Simulation summary

crystal, space group, system, method, result
Sc2SbS, "R3m, rhombohedral", -, DFT (PBEsol), DOS within ~0.2 eV of E_F 0.641 states/eV per atom; average electron speed at the Fermi level 2.951 10⁵ m/s; modulus of rigidity (Hill average) 43.17 GPa; isotropic Young's modulus in the Voigt–Reuss–Hill (VRH) scheme 110.1 GPa; elastic tensor component C11 125.5 GPa; elastic tensor component C12 44.12 GPa
Sr2Au2NiO2Se2, "I4/mmm, tetragonal", -, r2SCAN meta-GGA, DOS within ~0.2 eV of E_F 0.152 states/eV per atom; spin polarization P close to the Fermi level -60.80 %
Y2IrNi3, "R-3m, rhombohedral", -, rSCAN, DOS within ~0.2 eV of E_F 0.889 states/eV per atom
CoPt2NiSi2, "R3m, rhombohedral", "+1.5% (0001) biaxial strain, out-of-plane dimension fixed", SCAN+rVV10, DOS within ~0.2 eV of E_F 0.355 states/eV per atom; strain-induced change in total energy 10.08 meV/atom; average in-plane stress (tensile positive) 7.719 GPa